Relaxed structures from a DFT study of Al(Me-amd)(C2H5)2 adsorbed on Al/Cu-terminated θ-CuAl2(101)

They can include metastable forms and reference structures, such as a clean host or a free molecule. Learned potentials proposed many of the starting structures, and made any amorphous part.

A slab (Al65C8Cu32H19N2), relaxed in rev-vdW-DF2 with the first 40 atoms held:
126
Lattice="14.366 0 0 -5.9777 13.0633 0 0 0 25" pbc="T T F"
Al 4.841 0.175 6
Al 9.481 1.808 6
Al -0.245 3.441 6
Al 4.395 5.074 6
Al 9.035 6.707 6
Al -0.691 8.339 6
Al 3.949 9.972 6
Al 8.589 11.605 6
Cu 0.677 1.055 6.348
Cu 5.317 2.688 6.348
Cu 9.958 4.321 6.348
Cu 0.232 5.954 6.348
Cu 4.872 7.587 6.348
Cu 9.512 9.22 6.348
Cu -0.214 10.852 6.348
Cu 4.426 12.485 6.348
Al 12.49 0.901 6.696
Al 2.764 2.534 6.696
Al 7.404 4.167 6.696
Al -2.322 5.8 6.696
Al 2.318 7.433 6.696
Al 6.958 9.066 6.696
Al -2.768 10.699 6.696
Al 1.872 12.332 6.696
Al 7.045 1.556 7.896
Al 11.685 3.189 7.896
Al 1.959 4.822 7.896
Al 6.599 6.455 7.896
Al -3.127 8.088 7.896
Al 1.513 9.721 7.896
Al 6.153 11.353 7.896
Al -3.573 12.986 7.896
Cu 4.492 1.402 8.244
Cu 9.132 3.035 8.244
Cu -0.594 4.668 8.244
Cu 4.046 6.301 8.244
Cu 8.686 7.934 8.244
Cu -1.04 9.567 8.244
Cu 3.6 11.2 8.244
Cu 8.24 12.833 8.244
Al 10.011 0.656 8.595
Al 0.31 2.277 8.581
Al 4.962 3.902 8.604
Al 9.602 5.554 8.571
Al -0.137 7.174 8.59
Al 4.498 8.807 8.586
Al 9.144 10.443 8.582
Al -0.604 12.073 8.581
Al 7.403 4.158 9.749
Al -2.342 5.76 9.744
Al 6.942 9.026 9.744
Al 1.849 12.253 9.71
Al 12.465 0.851 9.757
Al 2.735 2.477 9.77
Al 2.299 7.377 9.762
Al -2.796 10.642 9.765
Cu -1.454 3.356 10.134
Cu 3.178 4.995 10.137
Cu 7.836 6.637 10.129
Cu -1.899 8.259 10.145
Cu 2.745 9.878 10.147
Cu 3.62 0.094 10.155
Cu 8.256 1.781 10.234
Cu 7.381 11.525 10.15
Al 5.704 1.501 10.509
Al 10.361 3.182 10.518
Al 0.63 4.788 10.503
Al 5.295 6.42 10.495
Al 9.914 8.056 10.514
Al 0.202 9.647 10.494
Al 4.831 11.302 10.509
Al -4.909 12.949 10.505
Al 9.99 0.578 11.598
Al 0.221 2.22 11.647
Al 4.849 3.889 11.608
Al 9.524 5.496 11.647
Al -0.668 11.958 11.598
Al -0.216 7.098 11.659
Al 4.431 8.734 11.651
Al 9.065 10.369 11.658
Cu 7.454 0.236 11.93
Cu 12.075 1.983 12.033
Cu 2.333 3.608 12.034
Cu 7.039 5.271 12.044
Cu -2.737 6.886 12.033
Cu 1.904 8.476 12.036
Cu 6.54 10.137 12.035
Cu -3.199 11.769 12.039
Al 12.093 4.505 12.301
Al 6.964 7.753 12.318
Al 6.505 12.646 12.346
Al 2.683 1.202 12.35
Al 7.225 2.877 12.385
Al 2.314 6.096 12.354
Al -2.767 9.385 12.355
Al 1.848 10.947 12.356
H 5.189 1.433 13.979
N 7.16 2.122 14.154
Al 7.887 5.106 14.463
H 5.015 6.57 14.519
C 6.053 1.292 14.645
H 10.065 6.616 14.631
H 6.285 0.215 14.658
H 8.59 7.546 14.713
N 8.91 3.436 14.827
C 8.249 2.287 14.935
H 10.921 2.751 14.988
H 5.528 4.163 15.087
C 9.058 6.613 15.086
H 10.681 4.502 15.166
C 10.253 3.522 15.406
C 6.166 4.973 15.479
C 5.366 6.281 15.526
H 9.733 0.887 15.558
H 5.75 1.612 15.655
H 8.069 0.325 15.832
C 8.721 1.203 15.861
H 5.967 7.124 15.905
H 4.469 6.209 16.165
H 10.236 3.417 16.504
H 6.446 4.67 16.509
C 9.162 6.688 16.619
H 8.795 1.567 16.897
H 9.657 5.801 17.046
H 9.739 7.566 16.955
H 8.168 6.755 17.09

A slab (Al65C8Cu32H19N2), relaxed in rev-vdW-DF2 with the first 40 atoms held:
126
Lattice="14.366 0 0 -5.9777 13.0633 0 0 0 25" pbc="T T F"
Al 4.841 0.175 6
Al 9.481 1.808 6
Al -0.245 3.441 6
Al 4.395 5.074 6
Al 9.035 6.707 6
Al -0.691 8.339 6
Al 3.949 9.972 6
Al 8.589 11.605 6
Cu 0.677 1.055 6.348
Cu 5.317 2.688 6.348
Cu 9.958 4.321 6.348
Cu 0.232 5.954 6.348
Cu 4.872 7.587 6.348
Cu 9.512 9.22 6.348
Cu -0.214 10.852 6.348
Cu 4.426 12.485 6.348
Al 12.49 0.901 6.696
Al 2.764 2.534 6.696
Al 7.404 4.167 6.696
Al -2.322 5.8 6.696
Al 2.318 7.433 6.696
Al 6.958 9.066 6.696
Al -2.768 10.699 6.696
Al 1.872 12.332 6.696
Al 7.045 1.556 7.896
Al 11.685 3.189 7.896
Al 1.959 4.822 7.896
Al 6.599 6.455 7.896
Al -3.127 8.088 7.896
Al 1.513 9.721 7.896
Al 6.153 11.353 7.896
Al -3.573 12.986 7.896
Cu 4.492 1.402 8.244
Cu 9.132 3.035 8.244
Cu -0.594 4.668 8.244
Cu 4.046 6.301 8.244
Cu 8.686 7.934 8.244
Cu -1.04 9.567 8.244
Cu 3.6 11.2 8.244
Cu 8.24 12.833 8.244
Al 10.035 0.644 8.58
Al 0.322 2.27 8.603
Al 4.962 3.921 8.571
Al 9.589 5.541 8.59
Al -0.142 7.175 8.586
Al 4.503 8.81 8.582
Al 9.123 10.44 8.581
Al -0.609 12.087 8.596
Al 2.763 2.525 9.747
Al 7.384 4.127 9.744
Al 2.302 7.392 9.746
Al -2.791 10.62 9.714
Al 12.46 0.844 9.769
Al -2.341 5.745 9.762
Al 6.929 9.008 9.764
Al 1.847 12.281 9.756
Cu 8.27 1.724 10.134
Cu -1.464 3.363 10.136
Cu 3.197 5.003 10.131
Cu 7.827 6.626 10.145
Cu -1.895 8.246 10.148
Cu 3.614 0.148 10.236
Cu 2.74 9.891 10.15
Cu 7.366 11.524 10.155
Al 5.719 1.55 10.518
Al 10.354 3.156 10.503
Al 0.657 4.786 10.496
Al 5.275 6.421 10.514
Al 9.929 8.014 10.493
Al 0.19 9.669 10.509
Al 4.814 11.315 10.503
Al -4.915 12.927 10.503
Al 9.943 0.587 11.646
Al 0.205 2.255 11.601
Al 4.885 3.863 11.65
Al -0.208 7.099 11.65
Al 9.057 10.323 11.596
Al -0.628 12.008 11.598
Al 9.511 5.465 11.659
Al 4.424 8.735 11.658
Cu -3.165 11.666 11.936
Cu 7.434 0.349 12.032
Cu 12.056 1.974 12.032
Cu 2.401 3.633 12.047
Cu 6.991 5.253 12.033
Cu -2.735 6.842 12.037
Cu 1.899 8.504 12.035
Cu 6.525 10.135 12.038
Al 7.452 2.872 12.302
Al 2.327 6.119 12.32
Al 1.865 11.013 12.345
Al 6.418 12.629 12.347
Al 2.569 1.236 12.378
Al 12.041 4.462 12.354
Al 6.959 7.751 12.355
Al -2.795 9.312 12.358
H -5.515 12.889 13.925
N 2.453 0.447 14.131
Al 3.266 3.405 14.458
H 0.434 4.953 14.538
H 5.488 4.853 14.646
H -4.474 11.639 14.633
C -4.669 12.724 14.608
H 4.036 5.821 14.727
N 4.239 1.701 14.812
C 3.537 0.577 14.924
H 6.226 0.951 14.969
H 0.879 2.527 15.069
C 4.479 4.873 15.095
H 6.044 2.707 15.156
C 5.584 1.741 15.391
C 1.541 3.311 15.474
C 0.78 4.641 15.54
H 0.999 -0.001 15.61
H -1.021 12.186 15.567
H -2.708 11.697 15.836
H 1.407 5.462 15.928
C -2.019 12.547 15.862
H -0.116 4.586 16.181
H 5.563 1.631 16.489
H 1.813 2.984 16.498
C 4.575 4.929 16.629
H -1.936 12.918 16.895
H 5.049 4.028 17.049
H 5.169 5.792 16.977
H 3.581 5.012 17.096

A slab (Al65C8Cu32H19N2), relaxed in rev-vdW-DF2 with the first 40 atoms held:
126
Lattice="14.366 0 0 -5.9777 13.0633 0 0 0 25" pbc="T T F"
Al 4.841 0.175 6
Al 9.481 1.808 6
Al -0.245 3.441 6
Al 4.395 5.074 6
Al 9.035 6.707 6
Al -0.691 8.339 6
Al 3.949 9.972 6
Al 8.589 11.605 6
Cu 0.677 1.055 6.348
Cu 5.317 2.688 6.348
Cu 9.958 4.321 6.348
Cu 0.232 5.954 6.348
Cu 4.872 7.587 6.348
Cu 9.512 9.22 6.348
Cu -0.214 10.852 6.348
Cu 4.426 12.485 6.348
Al 12.49 0.901 6.696
Al 2.764 2.534 6.696
Al 7.404 4.167 6.696
Al -2.322 5.8 6.696
Al 2.318 7.433 6.696
Al 6.958 9.066 6.696
Al -2.768 10.699 6.696
Al 1.872 12.332 6.696
Al 7.045 1.556 7.896
Al 11.685 3.189 7.896
Al 1.959 4.822 7.896
Al 6.599 6.455 7.896
Al -3.127 8.088 7.896
Al 1.513 9.721 7.896
Al 6.153 11.353 7.896
Al -3.573 12.986 7.896
Cu 4.492 1.402 8.244
Cu 9.132 3.035 8.244
Cu -0.594 4.668 8.244
Cu 4.046 6.301 8.244
Cu 8.686 7.934 8.244
Cu -1.04 9.567 8.244
Cu 3.6 11.2 8.244
Cu 8.24 12.833 8.244
Al 10.054 0.637 8.605
Al 0.32 2.288 8.573
Al 4.951 3.908 8.589
Al 9.584 5.542 8.586
Al -0.139 7.176 8.581
Al 4.485 8.808 8.581
Al 9.116 10.453 8.595
Al -0.582 12.074 8.579
Al 2.744 2.495 9.742
Al 6.936 8.987 9.719
Al 12.493 0.895 9.755
Al 7.386 4.111 9.762
Al -2.337 5.754 9.751
Al 2.288 7.378 9.759
Al -2.794 10.649 9.754
Al 1.843 12.275 9.767
Cu 3.631 0.091 10.131
Cu 8.266 1.729 10.136
Cu -1.442 3.368 10.139
Cu 3.189 4.993 10.141
Cu 7.831 6.612 10.149
Cu -1.903 8.26 10.147
Cu 2.726 9.891 10.155
Cu 7.363 11.576 10.234
Al 5.718 1.523 10.502
Al 10.387 3.145 10.498
Al 0.636 4.79 10.515
Al 5.29 6.379 10.491
Al 9.916 8.035 10.508
Al 0.173 9.684 10.5
Al 4.813 11.289 10.495
Al -4.901 12.987 10.521
Al 9.934 0.618 11.6
Al -0.212 7.109 11.644
Al 4.418 8.688 11.591
Al 9.101 10.377 11.59
Al -0.676 12.02 11.644
Al 0.252 2.237 11.664
Al 4.873 3.831 11.657
Al 9.514 5.463 11.65
Cu 6.565 10.03 11.945
Cu 7.419 0.341 12.031
Cu 2.357 3.625 12.029
Cu 6.989 5.207 12.037
Cu -2.741 6.87 12.03
Cu 1.886 8.505 12.036
Cu -3.183 11.78 12.028
Cu 12.142 1.998 12.074
Al 2.827 1.244 12.298
Al 12.023 4.479 12.329
Al 2.334 6.125 12.345
Al -2.776 9.379 12.344
Al 1.768 10.996 12.344
Al 7.407 2.829 12.354
Al 6.926 7.673 12.361
Al 6.321 12.657 12.361
H 4.159 11.27 13.87
H -0.239 4.813 14.046
N 6.176 11.791 14.079
Al 13.084 1.669 14.464
H 5.134 9.975 14.589
C 4.993 11.067 14.558
H 1.076 2.818 14.767
H 10.361 3.364 14.755
N 8.015 12.965 14.76
C 7.263 11.874 14.874
H 10.68 0.838 15.008
H -4.435 12.066 15.02
H 1.512 0.774 15.054
C -0.276 4.461 15.094
C 0.066 2.972 15.183
C -5.013 12.94 15.36
C 11.363 1.557 15.492
H -1.283 4.693 15.475
H 8.589 10.322 15.491
H 0.438 5.094 15.649
H 4.695 11.428 15.556
C 10.622 2.881 15.715
H 6.882 9.969 15.825
C 7.632 10.764 15.814
H 0.137 2.676 16.251
H 9.677 2.746 16.269
H 11.229 3.604 16.282
H 11.629 1.11 16.472
H -5.06 12.931 16.463
H 7.78 11.141 16.837

A slab (Al65C8Cu32H19N2), relaxed in rev-vdW-DF2 with the first 40 atoms held:
126
Lattice="14.366 0 0 -5.9777 13.0633 0 0 0 25" pbc="T T F"
Al 4.841 0.175 6
Al 9.481 1.808 6
Al -0.245 3.441 6
Al 4.395 5.074 6
Al 9.035 6.707 6
Al -0.691 8.339 6
Al 3.949 9.972 6
Al 8.589 11.605 6
Cu 0.677 1.055 6.348
Cu 5.317 2.688 6.348
Cu 9.958 4.321 6.348
Cu 0.232 5.954 6.348
Cu 4.872 7.587 6.348
Cu 9.512 9.22 6.348
Cu -0.214 10.852 6.348
Cu 4.426 12.485 6.348
Al 12.49 0.901 6.696
Al 2.764 2.534 6.696
Al 7.404 4.167 6.696
Al -2.322 5.8 6.696
Al 2.318 7.433 6.696
Al 6.958 9.066 6.696
Al -2.768 10.699 6.696
Al 1.872 12.332 6.696
Al 7.045 1.556 7.896
Al 11.685 3.189 7.896
Al 1.959 4.822 7.896
Al 6.599 6.455 7.896
Al -3.127 8.088 7.896
Al 1.513 9.721 7.896
Al 6.153 11.353 7.896
Al -3.573 12.986 7.896
Cu 4.492 1.402 8.244
Cu 9.132 3.035 8.244
Cu -0.594 4.668 8.244
Cu 4.046 6.301 8.244
Cu 8.686 7.934 8.244
Cu -1.04 9.567 8.244
Cu 3.6 11.2 8.244
Cu 8.24 12.833 8.244
Al 10.02 0.644 8.585
Al 0.296 2.287 8.584
Al 4.951 3.909 8.584
Al 9.583 5.533 8.597
Al -0.121 7.185 8.575
Al 4.499 8.806 8.589
Al 9.137 10.439 8.592
Al -0.577 12.079 8.58
Al 12.466 0.834 9.714
Al -2.351 5.797 9.721
Al -2.778 10.666 9.741
Al 2.747 2.483 9.753
Al 7.376 4.112 9.764
Al 2.302 7.38 9.773
Al 6.936 9.01 9.764
Al 1.851 12.275 9.772
Cu 3.639 0.095 10.149
Cu 8.269 1.727 10.145
Cu 3.193 4.993 10.148
Cu 7.828 6.627 10.148
Cu -1.892 8.272 10.129
Cu 7.375 11.518 10.146
Cu -1.456 3.404 10.212
Cu 2.737 9.887 10.15
Al 5.718 1.524 10.509
Al 10.358 3.176 10.543
Al 0.644 4.804 10.513
Al 5.277 6.417 10.508
Al 9.906 8.091 10.476
Al 0.187 9.692 10.512
Al 4.825 11.305 10.509
Al -4.88 12.905 10.495
Al 0.283 2.178 11.53
Al 9.948 0.566 11.633
Al 9.558 5.506 11.622
Al 4.89 3.852 11.65
Al -0.227 7.115 11.654
Al 4.418 8.731 11.659
Al 9.057 10.383 11.67
Al -0.66 12.006 11.662
Cu 12.075 1.901 11.937
Cu 7.426 0.339 12.04
Cu 2.364 3.605 12.027
Cu 7.01 5.243 12.036
Cu -2.764 6.947 12.006
Cu 1.887 8.503 12.041
Cu 6.53 10.123 12.036
Cu -3.183 11.77 12.037
Al 2.762 1.21 12.345
Al 7.394 2.842 12.339
Al -2.094 4.651 12.345
Al 6.945 7.738 12.348
Al -2.765 9.392 12.318
Al 2.32 6.112 12.363
Al 1.864 11.009 12.359
Al 6.492 12.604 12.355
H 0.096 3.713 14.049
N 12.381 3.993 14.145
Al 11.122 6.784 14.483
H -0.742 8.799 14.466
H -0.771 2.251 14.566
C -0.758 3.351 14.642
H 8.718 7.827 14.649
H 9.958 9.055 14.724
C 11.276 3.945 14.929
N 10.43 4.965 14.883
H -0.717 6.325 15.018
H 8.599 3.9 15.129
C 9.701 8.05 15.11
H 8.485 5.666 15.228
H 10.08 2.255 15.431
C -1.496 6.983 15.44
C 9.108 4.806 15.496
C -0.986 8.429 15.479
H -0.571 3.64 15.689
H 11.808 2.015 15.757
C 10.998 2.749 15.793
H -1.733 9.123 15.899
H -0.065 8.541 16.077
H -1.669 6.621 16.474
H 9.172 4.75 16.596
C 9.57 8.125 16.64
H 10.815 3.04 16.838
H 8.82 8.868 16.96
H 9.272 7.161 17.082
H -3.841 8.407 17.111
